Simulation summary

Formula & Space group & Case & Theory & Remark & Bader charge of N (ground state) [e] & Change in the Bader charge of N (from the perfect crystal) [e] \\
\hline
beta-Si3N4 & P63/m & vacancy–Mg complex (Vac_N–Mg_Si), charge -1, on the N site with 3 Si at 1.73 Å, atom: N with 2 Si at 1.65 to 1.66 Å and 1 Mg at 1.94 Å, 1.9 Å from the defect & DFT (r2SCAN) & the vacancy's electrons may be shared out unevenly & -2.29 & 0.02 \\